Computed values

| formula | space group | case | lab value | method | result |
|---|---|---|---|---|---|
| Ca2CrRuO6 | P21/c | - | - | r2SCAN | mass density 4.97 g/cm3; crystal binding energy relative to isolated atoms 5.47 eV/atom |
| SnBr2 | Pnnm, #58 | - | SnBr2 (Pnma): density = 4.92 g/cm³, cohesive energy = 2.71 eV per atom (heats of formation) | r2SCAN | mass density 4.33 g/cm3; signed distance to the hull of all other phases (positive above) 39 meV atom⁻¹; crystal binding energy relative to isolated atoms 2.77 eV/atom |
| GdSF | P4/nmm, #129 | - | density = 6.85 g/cm³ (tetragonal PbFCl type, X-ray density) | r2SCAN | mass density 6.86 g/cm3; signed distance to the hull of all other phases (positive above) -38 meV atom⁻¹; crystal binding energy relative to isolated atoms 5.93 eV/atom |
| BaSe2 | C2/c, #15 | - | density = 4.94 g/cm³ (ThC2 type, X-ray diffraction) | r2SCAN+rVV10 | mass density 4.96 g/cm3; signed distance to the hull of all other phases (positive above) 11 meV atom⁻¹; crystal binding energy relative to isolated atoms 4.18 eV/atom |
| RbAlGe2O6 | C2/m | - | - | r2SCAN | mass density 4.10 g/cm3; signed distance to the hull of all other phases (positive above) 43 meV atom⁻¹; crystal binding energy relative to isolated atoms 5.15 eV/atom |
| BaRuZnH6 | Fdd2, #43 | without spin polarization | - | r2SCAN | mass density 5.03 g/cm3; crystal binding energy relative to isolated atoms 2.98 eV/atom |
| W8B2C7 | R-3m, #166 | - | - | r2SCAN | mass density 15.05 g/cm3; signed distance to the hull of all other phases (positive above) 23 meV atom⁻¹; crystal binding energy relative to isolated atoms 7.80 eV/atom; electronic DOS g(EF) 0.13 per eV per atom |
| KBa4Sb3O | I4/mcm, #140 | - | - | r2SCAN | mass density 4.87 g/cm3; signed distance to the hull of all other phases (positive above) -47 meV atom⁻¹; crystal binding energy relative to isolated atoms 3.73 eV/atom |